Formula, Symmetry, System, Theory, Result, experiment
Cu3Cs2SbF11, "Cm, no. 8", -, r2SCAN+U, crystallographic density Dx 4.59 g cm⁻³; formation energy with respect to competing phases 21 meV/atom, -
Zn3O2, "Cm, no. 8", -, DFT-r2SCAN, crystallographic density Dx 6.06 g cm⁻³; formation energy with respect to competing phases 26 meV/atom; atomization energy per atom 3.30 eV atom⁻¹; Fermi-level density of states 0.06 per eV per atom, -
CsPF6, "F-43m, no. 216", -, DFT-r2SCAN, crystallographic density Dx 2.59 g cm⁻³; formation energy with respect to competing phases 23 meV/atom; atomization energy per atom 4.18 eV atom⁻¹, -
W4Sb2Se11, "R3, no. 146", -, optB86b-vdW, crystallographic density Dx 7.19 g cm⁻³, -
Sn9Ni3Co9Zr8Sc, "P31m, no. 157", -, DFT-r2SCAN, crystallographic density Dx 8.05 g cm⁻³; formation energy with respect to competing phases 32 meV/atom; atomization energy per atom 5.01 eV atom⁻¹; Fermi-level density of states 0.21 per eV per atom, -
AlLiH4, "Pban, no. 50", -, DFT-r2SCAN, crystallographic density Dx 1.19 g cm⁻³; formation energy with respect to competing phases 50 meV/atom; atomization energy per atom 2.60 eV atom⁻¹, "AlLiH4 (P21/c): density = 917 kg/m³ (298 K), cohesive energy = 1472.7 kJ/mol (298 K)"
Ga, "Cmce, no. 64", spin-paired calculation, DFT-r2SCAN, crystallographic density Dx 6.03 g cm⁻³; atomization energy per atom 2.84 eV atom⁻¹; Fermi-level density of states 0.162 per eV per atom, "Ga (Cmce): cohesive energy = 2.82 eV per atom (heat of atomization); Ga (face-centred orthorhombic, Cmce): density = 5.91 g/cm³ (293 K)"
Cu3RuMnAs, "P3m1, no. 156", -, DFT-r2SCAN, crystallographic density Dx 8.85 g cm⁻³; formation energy with respect to competing phases 176 meV/atom; atomization energy per atom 4.03 eV atom⁻¹; Fermi-level density of states 0.45 per eV per atom, -
Fe5B12N12Se5, "P-1, no. 2", -, DFT-r2SCAN, crystallographic density Dx 3.54 g cm⁻³; formation energy with respect to competing phases 28 meV/atom; atomization energy per atom 6.00 eV atom⁻¹, -
L12 Pt3Hf, "Pm-3m, no. 221", -, DFT-r2SCAN, crystallographic density Dx 19.72 g cm⁻³; formation energy with respect to competing phases -143 meV/atom; atomization energy per atom 7.00 eV atom⁻¹; Fermi-level density of states 0.05 per eV per atom, -
Sn2NiO5, "Cc, no. 9", -, r2SCAN+U+rVV10, crystallographic density Dx 6.67 g cm⁻³; formation energy with respect to competing phases 80 meV/atom, -
ZnCoTa2, "P4/nmm, no. 129", spin-paired calculation, DFT-r2SCAN, crystallographic density Dx 13.52 g cm⁻³; atomization energy per atom 5.55 eV atom⁻¹; Fermi-level density of states 0.671 per eV per atom, -
Ir4Fe3B, "P63/mmc, no. 194", -, DFT-r2SCAN, crystallographic density Dx 15.48 g cm⁻³; atomization energy per atom 6.23 eV atom⁻¹; Fermi-level density of states 0.648 per eV per atom, -
MoGa2O5, "C2/c, no. 15", -, DFT-r2SCAN, crystallographic density Dx 6.45 g cm⁻³; formation energy with respect to competing phases 33 meV/atom; atomization energy per atom 5.25 eV atom⁻¹; Fermi-level density of states 0.07 per eV per atom, -
LuMoO3, P6322, -, DFT-r2SCAN, crystallographic density Dx 8.19 g cm⁻³; formation energy with respect to competing phases 179 meV/atom; atomization energy per atom 6.42 eV atom⁻¹, -
V3BiO6, "P21/c, no. 14", -, r2SCAN+U+rVV10, crystallographic density Dx 6.73 g cm⁻³; formation energy with respect to competing phases 26 meV/atom, -